First-principles data

- Y2SnSb (space group Cmcm), 119Sn Mössbauer spectrum: r2SCAN+rVV10 chemical isomer shift of tin relative to SnO2 or CaSnO3 1.91 mm/s, quadrupole splitting ΔEQ of Sn 1.38 mm/s, EFG Vzz (Sn) -16.0 ×10²¹ V/m², EFG asymmetry parameter η at the Sn site 0.52